ωB97X-D3(BJ) run on gaseous VOBr3⁺, doublet, cation of: tribromooxovanadium finished: lowest Hirshfeld spin population on one Br atom = 0.04, highest Hirshfeld spin population on one Br atom = 0.52
ωB97X-D3(BJ) run on gaseous IrClBr3, name: tribromochloroiridium (remark: a ground state's spin is unsure) finished: lowest Hirshfeld spin population on one Br atom = 0.05, highest Hirshfeld spin population on one Br atom = 0.15
ωB97X-D3(BJ) run on gaseous SiMeBr3⁺, doublet, cation of: tribromo(methyl)silane finished: lowest Hirshfeld spin population on one Br atom = 0.00, highest Hirshfeld spin population on one Br atom = 0.50
ωB97X-D3(BJ) run on gaseous Ta(NEt)Br3⁺, doublet, cation of: tribromo(ethylimido)tantalum finished: lowest Hirshfeld spin population on one Br atom = 0.00, highest Hirshfeld spin population on one Br atom = 0.09
ωB97X-D3(BJ) run on gaseous SiHBr3⁺, doublet, cation of: tribromosilane finished: lowest Hirshfeld spin population on one Br atom = 0.00, highest Hirshfeld spin population on one Br atom = 0.50
ωB97X-D3(BJ) run on gaseous IrClBr2⁻, doublet, anion of: dibromochloroiridium (remark: a ground state's spin is unsure) finished: lowest Hirshfeld spin population on one Br atom = -0.01, highest Hirshfeld spin population on one Br atom = 0.08
ωB97X-D3(BJ) run on gaseous TiClBr3⁺, doublet, cation of: tribromochlorotitanium finished: lowest Hirshfeld spin population on one Br atom = 0.01, highest Hirshfeld spin population on one Br atom = 0.51
ωB97X-D3(BJ) run on gaseous SiClBr3⁺, doublet, cation of: tribromochlorosilane finished: lowest Hirshfeld spin population on one Br atom = 0.00, highest Hirshfeld spin population on one Br atom = 0.50
ωB97X-D3(BJ) run on gaseous Ta(NEt)Br3⁻, doublet, anion of: tribromo(ethylimido)tantalum finished: lowest Hirshfeld spin population on one Br atom = 0.02, highest Hirshfeld spin population on one Br atom = 0.09
ωB97X-D3(BJ) run on gaseous TaClBr4⁺, doublet, rearranged, cation of: tetrabromochlorotantalum finished: lowest Hirshfeld spin population on one Br atom = 0.00, highest Hirshfeld spin population on one Br atom = 0.50
ωB97X-D3(BJ) run on gaseous TaClBr4⁻, doublet, anion of: tetrabromochlorotantalum finished: lowest Hirshfeld spin population on one Br atom = 0.04, highest Hirshfeld spin population on one Br atom = 0.06
ωB97X-D3(BJ) run on gaseous WOBr3, name: tribromooxotungsten finished: lowest Hirshfeld spin population on one Br atom = 0.04, highest Hirshfeld spin population on one Br atom = 0.11